| compound | system | functional | remark | quadrupole coupling eQVzz/h of ⁶⁹Ga [MHz] |
|---|---|---|---|---|
| hexagonal GaN | defect pair of Ca at the Ga position and Mn at the Ga position, charge -1, spin 2, about Cs symmetry, nucleus: Ga with 4 N at 1.94 to 1.95 Å, 3.12 Å from the atom with the most spin, mean of 2 alike | DD-PBE0 on HSE06 geometries | the sign means little, as η is near 1 | 2.12 |